1. TiNi3Zn2 (P-3m1), (10-10) surface, 3.5 Å film: r²SCAN mean nearest-neighbour distance 2.299 angstrom, geometric slab thickness excluding atomic radii 2.710 angstrom, min. internuclear distance 2.149 angstrom
2. VOF (P41212), (001) surface, 4.6 Å film: HSE mean nearest-neighbour distance 1.865 angstrom, geometric slab thickness excluding atomic radii 3.040 angstrom, min. internuclear distance 1.747 angstrom
3. VIr₂Zn (110) (No. 123), 7.9 Å thin film: r²SCAN mean nearest-neighbour distance 2.542 angstrom, geometric slab thickness excluding atomic radii 6.435 angstrom, min. internuclear distance 2.448 angstrom
4. TaPtTe5 (Cmcm), sheet, 1 layer: r²SCAN+D3(BJ) mean nearest-neighbour distance 2.725 angstrom, vertical height h between the lowest and highest atoms 4.444 angstrom, lattice parameter a 3.762 angstrom, cell length b 15.46 angstrom
5. Hf3Mn2Ag (P4/mmm), (110) surface, 6.6 Å film: GGA-PBEsol mean nearest-neighbour distance 2.650 angstrom, geometric slab thickness excluding atomic radii 4.612 angstrom, min. internuclear distance 2.562 angstrom
6. La₂Ni₃Ge (112̄0) (No. 187), 8.2 Å thin film: r²SCAN mean nearest-neighbour distance 2.526 angstrom, geometric slab thickness excluding atomic radii 6.496 angstrom, min. internuclear distance 2.262 angstrom
7. MgCd3Zn2S6 (P31m), (10-10) surface, 12.0 Å film: HSE mean nearest-neighbour distance 2.380 angstrom, geometric slab thickness excluding atomic radii 10.58 angstrom, min. internuclear distance 2.259 angstrom
8. MnFeSi₂ (100) (No. 4), 4.4 Å thin film: GGA-PBEsol mean nearest-neighbour distance 2.309 angstrom, geometric slab thickness excluding atomic radii 2.975 angstrom, min. internuclear distance 2.283 angstrom